Relaxed structures from a DFT study of S on O's site near the interface of amorphous Al2O3 on monolayer MoS2

They can include metastable forms and reference structures, such as a clean host or a free molecule. Learned potentials proposed many of the starting structures, and made any amorphous part.

A periodic cell (Al60H8Mo16O93S33, charge +1, net moment 1 μB), relaxed in HSE06+D3(BJ):
210
Lattice="12.6898 0 0 0 10.9897 0 0 0 19.6064" pbc="T T T"
S 3.596 1.718 1.545
S 6.757 1.717 1.539
S 9.93 1.715 1.544
S 5.173 4.463 1.539
S 8.342 4.465 1.533
S 11.524 4.468 1.531
S 0.419 7.216 1.526
S 3.6 7.205 1.538
S 6.757 7.21 1.546
S 9.922 7.221 1.537
S 5.181 9.957 1.546
S 8.342 9.957 1.543
S 0.39 1.728 1.609
S 1.996 4.465 1.554
S 2.019 9.955 1.561
S 11.489 9.96 1.556
Mo 2.01 0.81 3.085
Mo 5.175 0.801 3.082
Mo 8.34 0.8 3.077
Mo 11.505 0.794 3.097
Mo 3.591 3.549 3.083
Mo 6.76 3.549 3.078
Mo 0.408 3.57 3.104
Mo 9.935 3.561 3.071
Mo 2.005 6.304 3.073
Mo 5.175 6.288 3.084
Mo 8.345 6.292 3.075
Mo 11.52 6.302 3.06
Mo 0.4 9.04 3.071
Mo 3.604 9.029 3.081
Mo 6.764 9.043 3.085
Mo 9.924 9.046 3.091
S 0.412 1.723 4.629
S 3.595 1.716 4.615
S 6.759 1.719 4.62
S 9.923 1.73 4.604
S 2.007 4.482 4.623
S 5.176 4.457 4.622
S 8.348 4.462 4.616
S 11.507 4.498 4.604
S 0.413 7.212 4.607
S 3.59 7.203 4.622
S 6.763 7.207 4.621
S 9.937 7.207 4.609
S 1.996 9.941 4.58
S 5.178 9.959 4.622
S 8.342 9.964 4.628
S 11.516 9.951 4.627
H 1.937 10.72 6.57
H 8.37 6.999 6.795
H 8.922 1.9 6.926
H 3.205 2.306 7.33
O 11.484 3.51 7.278
O 2.253 2.643 7.375
O 2.222 10.949 7.463
O 9.38 1.707 7.743
O 11.729 6.51 7.739
O 8.567 6.885 7.732
O 10.609 9.078 7.675
O 12.302 0.658 7.812
O 4.752 2.072 7.8
O 0.782 8.888 7.91
O 6.722 4.572 8.024
O 3.965 4.826 8.034
Al 11.161 2.036 8.055
O 1.156 5.343 8.093
Al 12.106 4.807 8.189
Al 10.299 7.482 8.192
Al 12.016 9.882 8.208
Al 1.282 1.357 8.259
Al 0.786 7.126 8.307
O 2.784 7.596 8.326
Al 5.338 3.619 8.412
Al 2.351 4.111 8.389
Al 2.574 9.413 8.407
O 4.532 9.954 8.377
O 5.665 7.169 8.545
Al 7.163 6.093 8.624
Al 5.223 0.655 8.702
Al 4.026 6.432 8.738
O 6.879 1.17 9.159
O 0.481 2.738 9.27
Al 5.478 8.763 9.299
Al 8.634 1.542 9.377
O 2.305 1.136 9.692
O 10.686 1.98 9.793
O 11.644 4.712 9.91
O 10.162 7.106 9.886
O 9.333 0.028 10.003
O 0.231 7.318 10.033
O 12.065 9.971 10.006
O 2.748 3.813 10.072
O 6.785 9.481 10.129
O 5.351 3.44 10.218
O 2.232 9.702 10.174
O 7.593 6.2 10.347
O 4.867 0.597 10.489
O 3.822 6.143 10.495
Al 1.73 2.528 10.624
Al 11.051 0.3 10.732
O 8.08 2.613 10.688
Al 11.835 3.062 10.719
Al 11.583 6.276 10.742
Al 0.743 8.89 10.735
O 4.652 8.592 10.837
Al 3.15 0.2 10.924
Al 6.279 1.949 10.89
Al 8.132 10.195 10.911
Al 4.094 4.447 11.107
Al 8.977 7.079 11.267
O 12.43 1.196 11.431
Al 3.499 7.528 11.589
O 9.001 8.829 11.587
Al 5.602 9.998 11.7
O 0.61 3.296 11.837
Al 6.868 5.653 11.858
O 7.053 0.241 11.956
O 1.824 7.867 12.042
O 2.564 1.639 12.111
Al 8.88 3.183 12.113
O 10.621 3.511 12.103
O 10.32 6.251 12.115
O 12.641 5.7 12.306
O 5.338 5.023 12.383
O 3.889 10.363 12.371
O 10.315 10.956 12.413
O 5.879 2.334 12.648
O 2.992 4.264 12.593
O 7.744 4.363 12.723
S 12.141 8.848 12.701
O 7.833 6.825 12.766
Al 0.718 1.586 12.867
Al 9.994 9.303 12.918
Al 1.107 4.395 13.137
Al 11.032 4.963 13.136
Al 0.738 7.014 13.24
O 4.079 7.147 13.245
O 6.177 9.104 13.162
O 8.786 1.916 13.296
Al 3.258 2.693 13.625
O 1.373 0.044 13.721
Al 10.293 1.144 13.709
Al 7.07 1.313 13.65
Al 6.109 3.852 13.762
Al 3.114 10.816 13.817
Al 3.629 5.537 13.938
O 12.003 1.528 14.1
O 1.508 2.832 14.146
O 1.797 5.8 14.08
Al 4.903 8.416 14.13
Al 8.19 5.786 14.152
O 12.249 4.351 14.386
O 9.713 4.854 14.367
O 9.15 8.956 14.366
O 3.769 1.25 14.608
O 4.353 3.882 14.557
O 12.328 7.019 14.748
Al 7.384 9.268 14.739
O 6.884 0.001 14.841
O 6.625 5.304 14.812
O 6.858 2.651 14.87
O 3.623 9.478 14.865
O 11.699 9.715 14.949
Al 0.265 10.931 15.075
O 9.786 0.451 15.201
Al 12.623 2.787 15.399
O 6.008 8.291 15.473
O 3.821 5.992 15.704
Al 0.046 5.576 15.813
O 8.478 6.603 15.822
Al 9.933 9.786 15.946
Al 9.902 4.246 16.039
Al 12.562 8.311 15.973
O 1.168 9.551 16.098
O 10.815 2.761 16.235
O 0.534 1.248 16.254
Al 4.117 1.387 16.355
Al 4.296 4.401 16.428
Al 10.028 6.928 16.405
Al 2.887 9.501 16.458
O 8.195 9.664 16.482
Al 6.994 2.768 16.625
O 0.677 4.049 16.561
Al 7.037 5.499 16.602
O 11.014 5.532 16.629
Al 7.053 0.057 16.695
Al 9.848 1.35 16.7
O 3.336 2.897 16.759
O 8.326 4.145 16.792
O 1.009 6.906 16.753
O 10.878 8.341 16.757
O 5.739 1.337 16.932
Al 2.746 6.61 16.99
O 5.874 4.112 17.059
O 3.032 0.154 17.152
O 8.166 1.466 17.165
Al 5.585 8.103 17.166
O 3.658 8.149 17.296
O 10.556 10.921 17.455
Al 2.021 3.704 17.601
Al 1.406 0.744 17.672
O 6.338 6.686 17.673
O 5.921 9.803 17.704
O 2.99 5.115 17.875
H 11.332 10.765 18.016
H 5.394 10.213 18.392
O 1.585 2.294 18.591
O 0.373 10.725 18.593
H 0.666 10.118 19.269
H 1.025 2.295 19.388

A periodic cell (Al60H8Mo16O93S33), relaxed in HSE06+D3(BJ):
210
Lattice="12.6898 0 0 0 10.9897 0 0 0 19.6064" pbc="T T T"
S 3.593 1.697 1.523
S 6.759 1.695 1.524
S 9.924 1.693 1.534
S 1.99 4.444 1.537
S 5.172 4.44 1.522
S 8.341 4.441 1.524
S 11.517 4.441 1.522
S 0.411 7.191 1.507
S 3.596 7.183 1.518
S 6.758 7.187 1.53
S 9.918 7.199 1.524
S 2.015 9.931 1.535
S 5.179 9.933 1.527
S 8.341 9.936 1.531
S 11.48 9.939 1.542
S 0.381 1.709 1.596
Mo 11.515 6.278 3.047
Mo 0.395 9.018 3.048
Mo 2.005 0.786 3.062
Mo 5.173 0.779 3.061
Mo 8.337 0.778 3.068
Mo 11.498 0.772 3.085
Mo 0.405 3.548 3.092
Mo 3.587 3.527 3.064
Mo 6.755 3.525 3.065
Mo 9.931 3.533 3.065
Mo 2.001 6.282 3.054
Mo 5.172 6.266 3.064
Mo 8.341 6.27 3.063
Mo 3.6 9.008 3.059
Mo 6.762 9.02 3.07
Mo 9.92 9.023 3.08
S 0.411 1.699 4.614
S 3.593 1.692 4.59
S 6.752 1.694 4.606
S 9.918 1.702 4.607
S 5.17 4.436 4.605
S 8.342 4.438 4.605
S 2.006 4.462 4.606
S 11.505 4.473 4.595
S 0.411 7.192 4.588
S 3.586 7.182 4.601
S 6.756 7.185 4.605
S 9.934 7.184 4.596
S 1.99 9.919 4.552
S 5.172 9.938 4.603
S 8.337 9.94 4.618
S 11.516 9.929 4.612
H 2.073 10.651 6.514
H 8.477 6.752 6.739
H 3.309 2.328 7.267
H 9.329 2.45 7.254
O 2.343 2.623 7.292
O 11.437 3.564 7.327
O 2.375 10.899 7.397
O 10.644 9.117 7.625
O 11.733 6.584 7.686
O 8.627 6.769 7.69
O 12.43 0.66 7.82
O 4.8 2.012 7.77
O 9.603 1.821 7.924
O 0.847 8.897 7.858
O 6.712 4.513 8.052
O 3.916 4.724 8.088
Al 12.085 4.907 8.135
O 1.15 5.349 8.063
Al 1.439 1.306 8.159
Al 10.291 7.537 8.164
Al 12.068 9.891 8.176
Al 11.468 2.132 8.287
Al 0.832 7.143 8.277
O 2.825 7.55 8.305
Al 5.321 3.559 8.432
Al 2.241 4.016 8.447
Al 2.67 9.37 8.377
O 4.641 9.888 8.352
O 5.692 7.096 8.454
Al 7.192 6.047 8.607
Al 5.255 0.599 8.68
Al 4.067 6.365 8.681
O 6.909 1.12 9.133
O 0.567 2.768 9.076
Al 5.728 8.725 9.181
Al 8.635 1.496 9.38
O 7.31 9.194 9.536
O 2.391 1.161 9.635
O 11.624 4.857 9.873
O 10.133 7.18 9.866
O 11.005 2.018 10.05
O 0.249 7.338 9.976
O 12.103 9.944 9.956
O 9.484 0.107 10.059
O 2.304 9.718 10.105
O 5.313 3.325 10.235
O 2.626 3.766 10.152
O 7.611 6.144 10.337
O 4.882 0.524 10.482
O 3.998 6.107 10.454
Al 1.568 2.382 10.629
O 8.111 2.601 10.673
Al 11.556 6.436 10.743
Al 0.782 8.915 10.693
Al 8.232 10.07 10.691
Al 11.288 0.317 10.812
O 4.996 8.622 10.81
Al 3.14 0.2 10.9
Al 6.326 1.847 10.887
Al 11.7 3.415 10.86
Al 4.051 4.376 11.078
Al 8.939 7.135 11.261
O 0.245 0.899 11.398
Al 3.77 7.541 11.489
O 9.077 8.861 11.648
O 7.073 0.084 11.681
O 2.073 7.803 11.749
Al 6.857 5.609 11.836
Al 5.565 10.075 11.808
O 0.488 3.244 11.86
Al 8.852 3.174 12.131
O 10.311 6.381 12.14
O 2.62 1.648 12.154
O 10.531 3.708 12.162
O 12.624 5.688 12.253
O 5.328 4.946 12.369
O 3.832 10.309 12.358
O 10.559 10.925 12.474
O 2.952 4.284 12.599
O 6.004 2.24 12.665
O 7.772 6.827 12.739
S 12.393 8.778 12.719
O 7.726 4.348 12.753
Al 0.972 7.013 12.835
Al 0.767 1.532 12.942
Al 10.175 9.249 12.956
Al 1.05 4.399 13.156
Al 10.989 5.146 13.236
O 4.184 7.156 13.198
O 6.163 9.186 13.236
O 8.817 1.847 13.258
Al 3.231 2.708 13.626
Al 10.3 1.066 13.776
Al 7.137 1.381 13.782
Al 6.111 3.863 13.77
Al 3.123 10.834 13.826
O 1.405 0.089 13.887
Al 3.626 5.557 13.862
O 1.776 5.918 13.951
O 11.978 1.589 14.083
O 1.49 2.868 14.16
Al 8.144 5.85 14.176
Al 4.913 8.423 14.169
O 12.228 4.413 14.403
O 9.666 4.903 14.436
O 9.189 8.998 14.378
O 4.354 3.88 14.533
O 3.8 1.268 14.6
O 6.585 5.338 14.822
Al 7.421 9.299 14.78
O 6.873 0.039 14.87
O 6.894 2.716 14.923
O 3.609 9.48 14.87
O 11.665 6.965 14.994
O 11.591 9.823 15.191
Al 0.247 10.893 15.176
O 9.701 0.489 15.275
Al 12.54 2.803 15.415
O 6.013 8.31 15.507
O 3.756 6.002 15.63
O 8.478 6.646 15.804
Al 12.506 5.57 15.915
Al 12.384 8.349 16.001
Al 9.803 4.276 16.131
Al 10.166 6.94 16.115
Al 9.916 9.809 16.076
O 10.736 2.785 16.241
O 1.112 9.521 16.175
O 0.47 1.279 16.291
Al 4.07 1.415 16.352
Al 4.244 4.431 16.386
Al 2.839 9.513 16.449
O 8.143 9.707 16.513
O 0.58 4.055 16.587
Al 7.017 5.561 16.617
O 0.913 6.906 16.589
Al 7.006 0.092 16.73
Al 6.932 2.82 16.692
O 3.276 2.928 16.724
Al 9.776 1.391 16.758
O 10.894 5.467 16.818
O 5.684 1.377 16.946
O 8.234 4.175 16.871
Al 2.654 6.627 16.883
O 10.755 8.357 16.922
O 2.983 0.175 17.137
O 5.799 4.163 17.064
O 8.092 1.509 17.229
Al 5.538 8.127 17.183
O 3.592 8.14 17.265
O 10.436 0.014 17.608
Al 1.961 3.729 17.573
Al 1.369 0.773 17.689
O 6.28 6.712 17.701
O 5.841 9.835 17.715
O 2.904 5.161 17.811
H 11.269 10.867 18.082
H 5.326 10.237 18.418
O 1.579 2.326 18.597
O 0.349 10.807 18.678
H 0.581 9.971 19.07
H 1.026 2.33 19.398

A periodic cell (Al60H8Mo16O93S33, charge +3, net moment 1 μB), relaxed in HSE06+D3(BJ):
210
Lattice="12.6898 0 0 0 10.9897 0 0 0 19.6064" pbc="T T T"
S 3.911 1.538 1.612
S 7.081 1.537 1.623
S 10.251 1.533 1.625
S 2.324 4.288 1.621
S 5.498 4.285 1.612
S 8.666 4.286 1.616
S 11.845 4.289 1.605
S 0.74 7.039 1.604
S 3.923 7.031 1.607
S 7.082 7.034 1.623
S 10.242 7.043 1.619
S 2.331 9.777 1.62
S 5.501 9.781 1.624
S 8.665 9.778 1.626
S 11.809 9.77 1.646
S 0.719 1.542 1.683
Mo 3.913 3.371 3.15
Mo 2.33 6.126 3.141
Mo 11.84 6.124 3.136
Mo 0.728 8.861 3.146
Mo 3.921 8.854 3.149
Mo 2.33 0.621 3.153
Mo 5.491 0.624 3.156
Mo 8.664 0.618 3.158
Mo 11.828 0.61 3.168
Mo 0.735 3.391 3.17
Mo 7.081 3.373 3.153
Mo 10.259 3.378 3.15
Mo 5.495 6.111 3.152
Mo 8.666 6.113 3.153
Mo 7.083 8.868 3.159
Mo 10.24 8.863 3.174
S 0.733 1.541 4.685
S 3.909 1.54 4.679
S 7.078 1.543 4.691
S 10.255 1.545 4.68
S 2.335 4.308 4.679
S 5.495 4.283 4.687
S 8.67 4.284 4.689
S 11.838 4.314 4.655
S 0.74 7.034 4.676
S 3.914 7.027 4.686
S 7.079 7.032 4.685
S 10.255 7.025 4.684
S 2.328 9.755 4.656
S 5.494 9.78 4.692
S 8.658 9.783 4.706
S 11.841 9.769 4.7
H 2.03 10.906 6.52
H 8.325 7.091 6.802
H 8.67 1.892 6.922
O 11.359 3.582 7.221
H 3.135 2.302 7.294
O 2.197 2.644 7.37
O 2.116 0.025 7.471
O 9.21 1.804 7.706
O 4.788 2.075 7.7
O 8.553 6.844 7.706
O 10.516 9.077 7.713
O 12.152 0.741 7.777
O 11.672 6.529 7.786
O 3.893 4.793 7.94
Al 10.985 2.107 7.967
O 6.683 4.576 8.033
O 1.109 5.372 8.05
O 0.68 8.977 8.072
Al 1.135 1.426 8.236
Al 12.081 4.791 8.188
Al 10.216 7.472 8.211
O 2.69 7.607 8.208
Al 11.876 9.976 8.185
Al 0.75 7.153 8.262
O 5.562 7.152 8.342
Al 2.58 9.457 8.341
O 4.427 9.947 8.298
Al 5.287 3.624 8.375
Al 2.285 4.122 8.368
Al 5.179 0.645 8.614
Al 7.081 6.14 8.563
Al 3.963 6.426 8.569
Al 5.521 8.765 9.081
O 7.085 9.341 9.095
O 6.867 1.031 9.192
O 0.386 2.921 9.188
Al 8.589 1.661 9.391
O 10.553 2.107 9.722
O 1.958 1.16 9.755
O 11.527 4.783 9.89
O 9.263 0.139 10.032
O 10.07 7.099 9.971
O 0.176 7.382 9.984
O 11.941 10.106 10.005
O 2.698 3.862 10.057
O 2.27 9.716 10.103
O 5.287 3.413 10.182
O 4.625 0.773 10.305
O 3.977 6.142 10.339
O 7.509 6.32 10.284
Al 7.744 10.327 10.317
Al 0.636 9.059 10.393
Al 1.583 2.663 10.618
Al 11.573 6.367 10.608
O 7.916 2.589 10.745
Al 11.699 3.148 10.689
Al 10.921 0.387 10.767
O 4.941 8.625 10.815
Al 3.02 0.29 10.856
Al 6.096 1.869 10.898
Al 4.086 4.476 11.061
Al 8.812 7.423 11.18
O 12.282 1.409 11.417
Al 3.778 7.439 11.499
O 8.297 9.07 11.451
O 6.715 0.139 11.63
O 2.034 7.386 11.696
O 0.468 3.575 11.788
Al 6.961 5.577 11.767
Al 5.438 9.959 11.945
O 2.445 1.759 12.074
O 10.397 3.529 12.055
Al 8.703 3.056 12.194
O 5.379 5.06 12.276
O 3.762 10.441 12.328
O 11.763 6.026 12.36
O 10.398 8.058 12.37
O 10.329 10.882 12.442
O 2.915 4.388 12.596
S 1.196 8.474 12.571
O 5.771 2.331 12.699
O 8.078 6.701 12.66
O 7.676 4.314 12.807
Al 9.415 9.415 12.758
Al 0.641 1.627 12.875
Al 1.078 4.379 13.225
Al 10.915 4.731 13.222
O 4.03 7.122 13.255
Al 11.84 7.729 13.261
O 8.65 1.764 13.403
O 5.965 9.104 13.374
Al 3.206 2.742 13.604
O 1.307 0.148 13.724
Al 10.201 0.997 13.785
Al 5.989 4.035 13.772
Al 3.021 10.839 13.828
Al 6.878 1.49 13.862
Al 3.333 5.628 14.009
O 11.883 1.525 14.059
O 1.44 2.816 14.114
Al 8.166 5.846 14.2
O 12.165 4.256 14.329
O 1.539 5.663 14.327
Al 4.708 8.314 14.329
O 9.642 4.842 14.419
O 8.815 9.251 14.378
O 12.023 9.353 14.424
O 3.713 1.292 14.596
O 4.244 4.022 14.552
O 6.563 5.499 14.818
O 6.63 0.139 14.942
O 6.717 2.857 14.939
O 11.716 6.939 14.866
Al 7.101 9.398 14.866
O 3.431 9.477 14.894
Al 0.102 10.877 14.965
O 10.02 0.318 15.379
Al 12.459 2.749 15.437
Al 0.087 5.554 15.645
O 3.73 6.165 15.714
O 8.561 6.733 15.75
O 5.815 8.378 15.653
Al 12.492 8.367 15.905
Al 10.252 6.929 16.062
Al 9.558 9.758 16.137
O 0.298 1.19 16.22
Al 9.82 4.308 16.182
O 10.672 2.768 16.259
O 0.971 9.695 16.297
Al 3.987 1.487 16.363
Al 4.18 4.53 16.426
O 0.558 4.024 16.517
Al 2.734 9.581 16.505
Al 6.974 5.684 16.642
O 0.894 7.017 16.557
O 10.772 8.513 16.623
O 7.882 9.776 16.608
Al 6.876 2.949 16.694
O 3.242 3.013 16.725
O 10.998 5.5 16.709
Al 6.827 0.219 16.816
Al 9.765 1.357 16.807
O 8.207 4.288 16.856
O 5.591 1.529 17.022
Al 2.604 6.715 16.982
O 2.905 0.246 17.125
O 8.047 1.578 17.088
O 5.76 4.314 17.073
O 3.489 8.242 17.391
Al 5.448 8.232 17.35
Al 1.209 0.696 17.621
Al 1.889 3.731 17.573
O 2.792 5.202 17.832
O 6.316 6.848 17.769
O 5.684 9.976 17.829
O 10.169 10.96 17.806
H 11.024 10.81 18.228
H 5.084 10.398 18.447
O 1.429 2.288 18.504
H 0.369 9.856 18.849
O 0.344 10.809 18.819
H 1.058 2.248 19.399

A periodic cell (Al60H8Mo16O93S33, charge +1, net moment 1 μB), relaxed in HSE06+D3(BJ):
210
Lattice="12.6898 0 0 0 10.9897 0 0 0 19.6064" pbc="T T T"
S 0.533 7.052 1.548
S 0.507 1.569 1.637
S 3.71 1.564 1.562
S 6.879 1.562 1.571
S 10.045 1.557 1.579
S 2.116 4.311 1.582
S 5.294 4.306 1.566
S 8.463 4.305 1.573
S 11.639 4.303 1.566
S 3.719 7.05 1.557
S 6.879 7.053 1.571
S 10.04 7.061 1.567
S 2.133 9.799 1.566
S 5.299 9.802 1.568
S 8.462 9.804 1.572
S 11.607 9.804 1.577
Mo 2.126 0.646 3.1
Mo 5.29 0.647 3.102
Mo 8.457 0.643 3.111
Mo 11.621 0.634 3.123
Mo 0.528 3.411 3.134
Mo 3.708 3.393 3.105
Mo 6.874 3.392 3.108
Mo 10.053 3.395 3.11
Mo 2.125 6.149 3.093
Mo 5.293 6.133 3.103
Mo 8.462 6.136 3.103
Mo 11.636 6.142 3.089
Mo 0.519 8.883 3.08
Mo 3.719 8.875 3.095
Mo 6.881 8.888 3.106
Mo 10.042 8.888 3.115
S 0.534 1.559 4.645
S 3.71 1.558 4.628
S 6.87 1.561 4.645
S 10.043 1.561 4.643
S 2.131 4.332 4.639
S 5.29 4.305 4.643
S 8.462 4.306 4.643
S 11.629 4.333 4.625
S 0.534 7.06 4.62
S 3.71 7.051 4.637
S 6.875 7.054 4.638
S 10.055 7.053 4.63
S 2.113 9.776 4.587
S 5.292 9.803 4.638
S 11.64 9.788 4.642
S 8.459 9.803 4.652
H 1.959 10.655 6.531
H 8.399 6.852 6.741
H 3.295 2.356 7.269
H 9.312 2.601 7.319
O 2.324 2.653 7.27
O 11.4 3.607 7.31
O 2.331 10.933 7.373
O 10.614 9.149 7.592
O 4.769 2.049 7.747
O 11.701 6.617 7.665
O 8.59 6.815 7.683
O 12.392 0.697 7.796
O 0.813 8.933 7.829
O 9.564 1.892 7.915
O 6.682 4.552 8.028
O 1.121 5.383 8.038
Al 1.406 1.344 8.145
O 3.885 4.759 8.068
Al 12.057 4.945 8.132
Al 10.261 7.572 8.155
Al 12.034 9.926 8.162
Al 11.442 2.174 8.284
Al 0.807 7.18 8.261
O 2.791 7.586 8.281
O 4.602 9.926 8.334
Al 5.293 3.595 8.421
Al 2.211 4.048 8.431
O 5.656 7.133 8.437
Al 2.643 9.407 8.365
Al 7.156 6.084 8.601
Al 5.221 0.638 8.672
Al 4.032 6.4 8.669
O 0.538 2.805 9.043
O 6.873 1.166 9.117
Al 5.693 8.763 9.167
Al 8.598 1.539 9.37
O 7.279 9.235 9.501
O 2.357 1.198 9.619
O 11.591 4.893 9.863
O 10.102 7.216 9.853
O 12.068 9.979 9.938
O 9.453 0.147 10.035
O 10.983 2.059 10.044
O 0.217 7.376 9.956
O 2.59 3.801 10.136
O 2.269 9.754 10.088
O 5.279 3.363 10.221
O 7.576 6.18 10.328
O 3.961 6.144 10.439
O 4.844 0.563 10.468
Al 1.529 2.418 10.615
O 8.077 2.639 10.668
Al 11.525 6.475 10.736
Al 0.75 8.951 10.682
Al 8.197 10.107 10.664
Al 11.256 0.353 10.8
O 4.966 8.659 10.796
Al 3.103 0.237 10.889
Al 6.293 1.881 10.88
Al 11.653 3.46 10.865
Al 4.015 4.413 11.066
Al 8.904 7.172 11.25
O 0.216 0.928 11.387
Al 3.738 7.578 11.477
O 9.039 8.9 11.627
O 7.036 0.117 11.654
O 2.039 7.84 11.733
O 0.45 3.278 11.847
Al 6.821 5.65 11.83
Al 5.529 10.112 11.798
O 2.581 1.683 12.142
Al 8.81 3.212 12.13
O 10.277 6.421 12.129
O 10.489 3.749 12.164
O 12.588 5.724 12.239
O 3.794 10.344 12.345
O 5.292 4.983 12.356
O 10.522 10.964 12.459
O 2.915 4.319 12.586
O 5.971 2.276 12.657
O 7.737 6.868 12.73
S 12.354 8.812 12.703
O 7.688 4.389 12.751
Al 0.939 7.048 12.82
Al 0.738 1.562 12.931
Al 10.134 9.287 12.938
Al 1.013 4.434 13.144
Al 10.951 5.192 13.233
O 4.148 7.191 13.188
O 6.123 9.229 13.231
O 8.779 1.884 13.257
Al 3.195 2.744 13.612
Al 10.264 1.101 13.767
Al 7.1 1.425 13.783
Al 6.076 3.905 13.761
Al 3.087 10.868 13.815
O 1.37 0.122 13.887
Al 3.586 5.594 13.852
O 1.739 5.954 13.939
O 11.948 1.611 14.084
O 1.453 2.902 14.149
Al 8.104 5.895 14.172
Al 4.874 8.458 14.16
O 12.191 4.451 14.393
O 9.628 4.952 14.433
O 9.151 9.041 14.365
O 4.32 3.917 14.521
O 3.768 1.304 14.584
O 6.546 5.381 14.819
Al 7.381 9.339 14.769
O 6.839 0.08 14.864
O 6.855 2.76 14.92
O 3.558 9.507 14.859
O 11.623 7.002 14.98
O 11.559 9.86 15.173
Al 0.196 10.953 15.165
O 9.672 0.526 15.271
Al 12.504 2.845 15.407
O 5.975 8.346 15.498
O 3.714 6.034 15.626
O 8.44 6.692 15.801
Al 12.471 5.611 15.902
Al 12.348 8.388 15.977
Al 9.766 4.321 16.125
Al 10.13 6.981 16.108
Al 9.878 9.845 16.055
O 10.7 2.829 16.231
O 1.057 9.588 16.222
O 0.431 1.321 16.298
Al 4.04 1.458 16.333
Al 4.218 4.465 16.365
Al 2.798 9.551 16.44
O 8.11 9.747 16.508
O 0.543 4.096 16.579
Al 6.982 5.609 16.614
O 0.879 6.956 16.568
Al 6.975 0.134 16.721
Al 9.74 1.438 16.747
Al 6.898 2.866 16.687
O 3.244 2.97 16.714
O 10.86 5.511 16.814
O 5.649 1.419 16.942
O 8.199 4.221 16.871
Al 2.617 6.664 16.878
O 10.725 8.402 16.912
O 2.965 0.214 17.123
O 5.764 4.208 17.065
O 8.058 1.553 17.225
Al 5.503 8.171 17.175
O 3.555 8.182 17.261
O 10.404 0.07 17.615
Al 1.926 3.767 17.556
Al 1.346 0.796 17.679
O 6.249 6.762 17.706
O 5.811 9.883 17.71
O 2.849 5.206 17.823
H 11.228 10.953 18.101
H 5.201 10.33 18.299
O 1.551 2.357 18.591
H 0.435 9.878 18.705
O 0.437 10.829 18.786
H 1.012 2.369 19.395
